First-principles data

C$_{13}$H$_{13}$BrN$_2$O$_5$ in P2$_1$; HSE06; calculated band gap 3.35 eV
Bi$_2$EuO$_6$ in P-31m; HSE06; calculated band gap 0.00 eV
Ra$_3$SeS$_2$ in P-3m1; r2SCAN+rVV10; calculated band gap 2.59 eV
PuKO$_4$ in C2/c; HSE06; calculated band gap 3.23 eV